First-principles data

dissociation of adsorbed HCOOH into adsorbed COOH and H on Mo(321) | harmonic transition-state theory on RPBE//rev-vdW-DF2 | log10 k_fwd (s⁻¹) at 200 °C 9.2 | log10 k_fwd (s⁻¹) at 300 °C 9.9 | log10 k_fwd (s⁻¹) at 400 °C 10.3 | log₁₀(k_−1/s⁻¹), reverse step, per site with θ = 1 for each reacting adsorbate, T = 300 °C 4.1 | log10 of the reaction probability per gas-surface collision at 300 °C 0.0
the reaction SiHBr2* → SiBr2* + H* on Si-terminated C49-TiSi2(021) (axes a < c < b) | harmonic transition-state theory on optB88-vdW//rev-vdW-DF2 (remark: the same calculation in rev-vdW-DF2 missed its lab check on barriers) | log10 k_fwd (s⁻¹) at 200 °C 9.1 | log10 k_fwd (s⁻¹) at 300 °C 9.8 | log10 k_fwd (s⁻¹) at 400 °C 10.3 | log₁₀(k_−1/s⁻¹), reverse step, per site with θ = 1 for each reacting adsorbate, T = 300 °C 7.6
reaction Al(Cp)* → Al* + (Cp)* on Al/Rh-terminated RhAl(110) | harmonic transition-state theory on optB88-vdW//rev-vdW-DF2 (remark: the same calculation in rev-vdW-DF2 missed its lab check on barriers; DFT didn't follow the whole path) | log10 k_fwd (s⁻¹) at 200 °C 1.6 | log10 k_fwd (s⁻¹) at 300 °C 3.4 | log10 k_fwd (s⁻¹) at 400 °C 4.7 | log₁₀(k_−1/s⁻¹), reverse step, per site with θ = 1 for each reacting adsorbate, T = 300 °C 10.3 | log10 of the reaction probability per gas-surface collision at 300 °C 0.0
surface step BH2OC(CF3)(CHC(CF3)(O))* → BHOC(CF3)(CHC(CF3)(O))* + H* on the Ru(0001) surface | harmonic transition-state theory on r2SCAN+rVV10//rev-vdW-DF2 (remark: the same calculation in rev-vdW-DF2 missed its lab check on barriers; DFT didn't follow the whole path) | log10 k_fwd (s⁻¹) at 200 °C 11.7 | log10 k_fwd (s⁻¹) at 300 °C 11.9 | log10 k_fwd (s⁻¹) at 400 °C 12.0 | log₁₀(k_−1/s⁻¹), reverse step, per site with θ = 1 for each reacting adsorbate, T = 300 °C 8.7 | log10 of the reaction probability per gas-surface collision at 300 °C 0.0
dissociation of adsorbed CH3C(O)N into adsorbed CH3CO and N on Co(0001) | harmonic transition-state theory on RPBE//rev-vdW-DF2 | log10 k_fwd (s⁻¹) at 200 °C 1.6 | log10 k_fwd (s⁻¹) at 300 °C 3.5 | log10 k_fwd (s⁻¹) at 400 °C 4.8 | log₁₀(k_−1/s⁻¹), reverse step, per site with θ = 1 for each reacting adsorbate, T = 300 °C 8.1
reaction Ti(CH3)(NH2)Cl3* + H* → Ti(NH2)Cl3* + CH4* on the N/Ti-terminated TiN(100) surface | harmonic transition-state theory on optB88-vdW//rev-vdW-DF2 (remark: the same calculation in rev-vdW-DF2 missed its lab check on barriers) | log₁₀(k1/s⁻¹), forward step, per site with θ = 1 for each adsorbed reactant, T = 200 °C -2.0 | log₁₀(k1/s⁻¹), forward step, per site with θ = 1 for each adsorbed reactant, T = 300 °C 0.4 | log₁₀(k1/s⁻¹), forward step, per site with θ = 1 for each adsorbed reactant, T = 400 °C 2.2 | log₁₀(k_−1/s⁻¹), reverse step, per site with θ = 1 for each reacting adsorbate, T = 300 °C -12.0
decomposition of adsorbed Ni(CO)4 to adsorbed Ni(CO)3 and CO over Ni/Si-terminated NiSi(111) with 2.6 preadsorbed silicon atoms per square nanometer, slab area 1.16 × 10⁻¹⁴ cm² per cell | harmonic transition-state theory on optB88-vdW//rev-vdW-DF2 (remark: the same calculation in rev-vdW-DF2 missed its lab check on clean surfaces' barriers; only an estimate, as no saddle converged; may be too fast, as any rise to the separated fragments isn't counted) | log10 k_fwd (s⁻¹) at 200 °C 3.9 | log10 k_fwd (s⁻¹) at 300 °C 5.2 | log10 k_fwd (s⁻¹) at 400 °C 6.2 | log10 of the reaction probability per gas-surface collision at 300 °C -6.6
reaction Rh(hfac)(CO)2* → Rh(CF3C(O)CC(CF3)O)(CO)2* + H* on Rh(211), hfac: hexafluoroacetylacetonate | harmonic transition-state theory on optB88-vdW//rev-vdW-DF2 (remark: the same calculation in rev-vdW-DF2 missed its lab check on barriers) | log10 k_fwd (s⁻¹) at 200 °C -0.1 | log10 k_fwd (s⁻¹) at 300 °C 2.2 | log10 k_fwd (s⁻¹) at 400 °C 3.8 | log₁₀(k_−1/s⁻¹), reverse step, per site with θ = 1 for each reacting adsorbate, T = 300 °C 0.6 | log10 of the reaction probability per gas-surface collision at 300 °C 0.0
reaction IrF5* + AlH3F* → IrHF5* + AlH2F* on the Al/Ir-terminated IrAl(110) surface | harmonic transition-state theory on optB88-vdW//rev-vdW-DF2 (remark: the same calculation in rev-vdW-DF2 missed its lab check on barriers; only an estimate, as no saddle converged) | log₁₀(k1/s⁻¹), forward step, per site with θ = 1 for each adsorbed reactant, T = 200 °C 1.6 | log₁₀(k1/s⁻¹), forward step, per site with θ = 1 for each adsorbed reactant, T = 300 °C 3.5 | log₁₀(k1/s⁻¹), forward step, per site with θ = 1 for each adsorbed reactant, T = 400 °C 4.9
Al(C2H5)Cl* → AlCl* + C2H5* on Al-terminated γ-TiAl(110) | harmonic transition-state theory on rev-vdW-DF2 (remark: this method missed its lab check on barriers) | log10 k_fwd (s⁻¹) at 200 °C 8.2 | log10 k_fwd (s⁻¹) at 300 °C 8.9 | log10 k_fwd (s⁻¹) at 400 °C 9.4 | log₁₀(k_−1/s⁻¹), reverse step, per site with θ = 1 for each reacting adsorbate, T = 300 °C 11.6
the reaction Ta((CH3)3CN)(N(CH3)2)2(NH3)* → Ta((CH3)3CN)(HN(CH3)2)(N(CH3)2)(NH2)* on N-terminated ε-TaN(10-11) | harmonic transition-state theory on rev-vdW-DF2 (remark: this method missed its lab check on barriers) | log10 k_fwd (s⁻¹) at 200 °C 6.5 | log10 k_fwd (s⁻¹) at 300 °C 7.6 | log10 k_fwd (s⁻¹) at 400 °C 8.5 | lg(k_rev/s⁻¹) at 300 °C 5.5
dissociation of adsorbed CH3C into adsorbed CH2C and H on Ni(111) | harmonic transition-state theory on rev-vdW-DF2 (remark: this method missed its lab check on barriers) | log10 k_fwd (s⁻¹) at 200 °C 4.1 | log10 k_fwd (s⁻¹) at 300 °C 5.6 | log10 k_fwd (s⁻¹) at 400 °C 6.6 | log₁₀(k_−1/s⁻¹), reverse step, per site with θ = 1 for each reacting adsorbate, T = 300 °C 7.3
dissociation of adsorbed CH3O into CH3* and O* on Al-terminated θ-CuAl2(001) | harmonic transition-state theory on rev-vdW-DF2 (remark: this method missed its lab check on barriers) | log10 k_fwd (s⁻¹) at 200 °C 2.8 | log10 k_fwd (s⁻¹) at 300 °C 4.8 | log10 k_fwd (s⁻¹) at 400 °C 6.2 | log₁₀(k_−1/s⁻¹), reverse step, per site with θ = 1 for each reacting adsorbate, T = 300 °C -8.9
dissociation of adsorbed CH3CH(CH3)CH3 into CH3CH(CH2)CH3* and H* on Al-terminated Al3Ti(110) | harmonic transition-state theory on optB88-vdW//rev-vdW-DF2 (remark: the same calculation in rev-vdW-DF2 missed its lab check on barriers) | log10 k_fwd (s⁻¹) at 200 °C -4.6 | log10 k_fwd (s⁻¹) at 300 °C -1.7 | log10 k_fwd (s⁻¹) at 400 °C 0.4 | log₁₀(k_−1/s⁻¹), reverse step, per site with θ = 1 for each reacting adsorbate, T = 300 °C 3.2 | log10 of the reaction probability per gas-surface collision at 300 °C -13.5
cyclo[CCCHCHCH]* → CCHCHCHC* on the Al/Co-terminated (110) surface of CoAl | harmonic transition-state theory on r2SCAN+rVV10//rev-vdW-DF2 (remark: the same calculation in rev-vdW-DF2 missed its lab check on barriers; the slab's lower magnetic state isn't used) | log10 k_fwd (s⁻¹) at 200 °C 7.2 | log10 k_fwd (s⁻¹) at 300 °C 8.2 | log10 k_fwd (s⁻¹) at 400 °C 8.9
scission of surface-bound CHCC into surface-bound CHC and a carbon adatom on the Al/Sc termination of Al3Sc(111) | harmonic transition-state theory on rev-vdW-DF2 (remark: this method missed its lab check on barriers; a much lower path may exist) | log10 k_fwd (s⁻¹) at 200 °C 0.3 | log10 k_fwd (s⁻¹) at 300 °C 2.5 | log10 k_fwd (s⁻¹) at 400 °C 4.1
dissociation of adsorbed MoOCl4 into adsorbed MoOCl3 and Cl on Mo-covered, Si-terminated tetragonal MoSi2(112) (19.4 Mo nm⁻²), slab area 1.24 × 10⁻¹⁴ cm² per cell | harmonic transition-state theory on optB88-vdW//rev-vdW-DF2 (remark: the same calculation in rev-vdW-DF2 missed its lab check on clean surfaces' barriers; the surface itself rearranges; the layer rearranges into a lower form than its reference; an adsorbed state may be short-lived; it may split as it lands; the saddle has no imaginary mode on a rigid slab; an earlier saddle may be higher; may be too fast, as any rise to the separated fragments isn't counted) | log10 k_fwd (s⁻¹) at 200 °C 13.0 | log10 k_fwd (s⁻¹) at 300 °C 13.1 | log10 k_fwd (s⁻¹) at 400 °C 13.1
dissociation of adsorbed CH3O into adsorbed HCHO and H on W(110) | harmonic transition-state theory on r2SCAN+rVV10//rev-vdW-DF2 (remark: the same calculation in rev-vdW-DF2 missed its lab check on barriers) | log10 k_fwd (s⁻¹) at 200 °C 5.0 | log10 k_fwd (s⁻¹) at 300 °C 6.3 | log10 k_fwd (s⁻¹) at 400 °C 7.3 | log₁₀(k_−1/s⁻¹), reverse step, per site with θ = 1 for each reacting adsorbate, T = 300 °C 0.3
elementary reaction SiH3SiH2SiH2* → SiH3SiH2* + SiH2* on the Sc–Si termination of ScSi(010) (indices for a cell with c < a < b) | harmonic transition-state theory on rev-vdW-DF2 (remark: this method missed its lab check on barriers; the program warned about an electronic state) | log10 k_fwd (s⁻¹) at 200 °C 7.1 | log10 k_fwd (s⁻¹) at 300 °C 8.1 | log10 k_fwd (s⁻¹) at 400 °C 8.8 | log₁₀(k_−1/s⁻¹), reverse step, per site with θ = 1 for each reacting adsorbate, T = 300 °C 3.6
conversion of adsorbed Ni(tmeda)Cl2 and adsorbed Al(CH3)2 to adsorbed Ni(tmeda)Cl and adsorbed Al(CH3)2Cl on the Al/Ni termination of NiAl(110), tmeda: tetramethylethylenediamine | harmonic transition-state theory on r2SCAN+rVV10//rev-vdW-DF2 (remark: the same calculation in rev-vdW-DF2 missed its lab check on barriers; only an estimate, as no saddle converged; further bonds break past the saddle) | log₁₀(k1/s⁻¹), forward step, per site with θ = 1 for each adsorbed reactant, T = 200 °C 10.7 | log₁₀(k1/s⁻¹), forward step, per site with θ = 1 for each adsorbed reactant, T = 300 °C 10.8 | log₁₀(k1/s⁻¹), forward step, per site with θ = 1 for each adsorbed reactant, T = 400 °C 10.8 | log₁₀(k_−1/s⁻¹), reverse step, per site with θ = 1 for each reacting adsorbate, T = 300 °C 5.6
surface reaction CHNH2(a) → CHNH(a) + H(a) on the Si termination of HfSi(210) (unit cell axes b < c < a) | harmonic transition-state theory on r2SCAN+rVV10//rev-vdW-DF2 (remark: the same calculation in rev-vdW-DF2 missed its lab check on barriers) | log10 k_fwd (s⁻¹) at 200 °C -0.8 | log10 k_fwd (s⁻¹) at 300 °C 1.7 | log10 k_fwd (s⁻¹) at 400 °C 3.4 | log₁₀(k_−1/s⁻¹), reverse step, per site with θ = 1 for each reacting adsorbate, T = 300 °C 3.1
cyclo[CCH(O)CH2CH2CHCHCH2CH2](ads) + O(ads) → cyclo[CCH(O)CH2CH2CCHCH2CH2](ads) + OH(ads) on Ir(111) | harmonic transition-state theory on rev-vdW-DF2 (remark: this method missed its lab check on barriers) | log₁₀(k1/s⁻¹), forward step, per site with θ = 1 for each adsorbed reactant, T = 200 °C -0.1 | log₁₀(k1/s⁻¹), forward step, per site with θ = 1 for each adsorbed reactant, T = 300 °C 2.3 | log₁₀(k1/s⁻¹), forward step, per site with θ = 1 for each adsorbed reactant, T = 400 °C 4.0 | log₁₀(k_−1/s⁻¹), reverse step, per site with θ = 1 for each reacting adsorbate, T = 300 °C -0.4
adsorbed WCl2 + adsorbed H → adsorbed WCl + adsorbed HCl on Si-terminated tetragonal WSi2(112) | harmonic transition-state theory on rev-vdW-DF2 (remark: this method missed its lab check on barriers) | log₁₀(k1/s⁻¹), forward step, per site with θ = 1 for each adsorbed reactant, T = 200 °C -4.6 | log₁₀(k1/s⁻¹), forward step, per site with θ = 1 for each adsorbed reactant, T = 300 °C -1.5 | log₁₀(k1/s⁻¹), forward step, per site with θ = 1 for each adsorbed reactant, T = 400 °C 0.7 | log₁₀(k_−1/s⁻¹), reverse step, per site with θ = 1 for each reacting adsorbate, T = 300 °C 9.7